Calculations on a neutral V_Al center in Al4PAsSb2 (I-4) (40-atom simulation cell, with respect to the elemental phases) with r²SCAN yield an E_f of 3.79 eV. Calculations on the (11-20) AlCrTi4N2 surface (P-6m2) (slab thickness = 5.9 Å) with PBEsol (remark: doubtful) yield a calculated band gap of 0.00 eV.